Sn₃SiGe₄ in Cm, at p = 2 GPa by HSE06 => average volume per atom 26.1 Å³ per atom